With PBE, we obtain for PdAu (R-3m) a mean carrier speed at the Fermi energy of 4.980 10⁵ m/s.